Simulation summary

When Gd on Ga's site in beta-Ga2O3 (space group C2/m) (octahedral Ga site, neutral) is calculated with DFT (PBEsol), the distance from Gd to O (the 3 nearest O) is 2.16 Å, the stretching force constant between Gd and O (the 3 nearest O) is 9.3 eV/Å², the distance from Gd to O (the 4th nearest O) is 2.29 Å, the stretching force constant between Gd and O (the 4th nearest O) is 4.7 eV/Å², the distance from Gd to O (the 5th to 6th nearest O) is 2.32 Å and the stretching force constant between Gd and O (the 5th to 6th nearest O) is 3.5 eV/Å².